With PBEsol+DMFT, we obtain for Co-site Ni (NiCo) in Y-Ru-Co compound Y2RuCo (space group P4/mmm, tetragonal) (1 in 8) a largest instantaneous moment of a d shell of 1.534 μB. With PBEsol+DMFT, we obtain for lanthanum copper oxide (LaCu2O4) (space group I41/a, tetragonal) a largest instantaneous moment of a d shell of 0.864 μB.